Simulation summary

intermetallic PtNi2In in I-4m2 / MACE-MPA-0 (machine-learned potential) / E_form: -0.19 eV per atom
vanadium iron germanide (VFe2Ge) in I4/mmm / RPA@PBEsol (remark: doubtful: it includes the strain energy of another functional's geometry) / E_form: -0.21 eV per atom
Al2AsGaP2 in I4mm / PBEsol+D3 (remark: doubtful: it includes the strain energy of another functional's geometry) / E_form: -0.24 eV per atom
Pb2MgSbP in Cmc21 / DFT-r2SCAN / E_form: -0.17 eV per atom
intermetallic Co4Cu3Ni in Immm / DFT-r2SCAN / E_form: 0.09 eV per atom
Sc3PdNi2 in P4/mmm / RPA@r2SCAN / E_form: -0.63 eV per atom
MoAg in R-3m / MACE-MPA-0 (machine-learned potential) / E_form: 0.54 eV per atom
COV2 in P63/mmc / DFT-PBEsol / E_form: -1.28 eV per atom